{"formula": "perovskite KZnF₃", "case": "(110) in-plane biaxial strain of -1.2%", "xc": "HSE06@PBE", "computed smallest direct gap [eV]": 7.897}
{"formula": "LiLa2O3H", "sg": "Immm", "xc": "DFT-r2SCAN", "volume [Å³/atom]": 12.4}
{"formula": "Ba₂PbAl", "sg": "R3m", "xc": "WC", "density of states within about 0.2 eV of the Fermi level [states/eV per atom]": 0.738, "mean Fermi velocity [10⁵ m/s]": 3.469}
{"formula": "Ba₃HfZr₂As₆", "sg": "C2/m", "xc": "DFT-r2SCAN", "bulk modulus [GPa]": 68}
{"formula": "SrFe₂Se₄", "sg": "I4/m", "case": "(001) plane strained biaxially by +2.4%, remaining dimensions unchanged", "xc": "DFT-r2SCAN", "remark": "doubtful", "energy relative to the unstrained cell [meV/atom]": 5.282, "mean in-plane stress, positive in tension [GPa]": 1.433}
{"formula": "Mn₃Co₂Pt₃Ni₄", "sg": "P2/m", "xc": "DFT-PBEsol", "density of states within about 0.4 eV of the Fermi level [states/eV per atom]": 1.263, "spin polarisation near the Fermi level [%]": 7.56, "largest spin moment on one atom [μB]": 3.227}
{"formula": "Ce4IrSeS2", "sg": "P2/m", "case": "on the lattice of La4IrSeS2", "xc": "PBEsol+SOC", "net magnetic moment [μB/atom]": 0.39}
{"formula": "SrTl₂Se₂O₈", "sg": "R-3m", "xc": "SevenNet-0 (machine-learned potential)", "shear modulus (Hill average) [GPa]": 3.16, "Young's modulus (Hill average) [GPa]": 8.80, "elastic constant C11 [GPa]": 29.86, "elastic constant C12 [GPa]": 26.66, "elastic constant C13 [GPa]": 4.89, "elastic constant C33 [GPa]": 13.15}